Calculated properties

amorphous InGaZnO4 with a low mass density of 5.53 g cm⁻³, In atom (neighbours O at 2.12, 2.15 and 2.17 Å; H at 1.78 Å; nearest metal Ga at 3.34 Å; 1.78 Å from the defect) at an O vacancy holding one H (charge 0; as H on metal; the missing O was bonded to 4 In; nearest metals In at 2.1 Å, In at 2.2 Å, In at 2.6 Å, In at 2.7 Å and Ga at 3.6 Å)
functional: r2SCAN
remark: not checked against measurements; a learned potential made the glass; this method's Ga and In couplings were 30 to 70% too small in two measured radicals; the isotropic part lacks core polarization; this form is never the stable one in HSE06
¹¹⁵In Fermi contact hyperfine coupling: 633 MHz
¹¹⁵In A-tensor principal value (smallest by absolute value): 567 MHz
intermediate-magnitude principal value of the ¹¹⁵In hyperfine tensor: 567 MHz
¹¹⁵In A-tensor principal value (largest by absolute value): 766 MHz